First-principles data

Within transition-state theory on HSE06-D3(BJ)//r2SCAN+rVV10, the reaction C2H4(g) → C2H4* (addition to dangling bonds; one C atom bonds to each site) at the two atoms of one dimer (bare Si and bare Si) on clean Si(001)-2×1 (2.36 nm² cell) (remark: r2SCAN+rVV10 missed its lab check on barriers) is found to have a common logarithm of the barrier-crossing frequency per free site, in s⁻¹, from the gas at 1 Torr and 1000 °C of 4.6, a log10 of the rate constant in s⁻¹ from the adsorbed state at 400 °C of 11.5, a log10 of the rate constant in s⁻¹ from the adsorbed state at 600 °C of 11.7, a log10 of the rate constant in s⁻¹ from the adsorbed state at 800 °C of 11.8 and a log10 of the rate constant in s⁻¹ from the adsorbed state at 1000 °C of 11.9.